Computed values

Cu(100) with 3.9 F per nm² on its terrace, etch step *CuF + *F → CuF2(g) (the Cu is an adatom, and takes F from the terrace), 1.01 nm² cell; rev-vdW-DF2//r²SCAN+rVV10 (remark: not checked against measurements; the open-shell product is less sure); reaction energy (to the separated products) 2.73 eV; desorption energy of the gaseous product 2.98 eV
O1 Zn1, nitrogen interstitial, total spin moment of 2 μB in the +1 charge state and 1 μB in the 0 charge state; HISS; mass-weighted displacement ΔQ between the charge states (+1/0) 2.61 amu^½ Å; largest displacement of an atom between the charge states (+1/0) 0.16 Å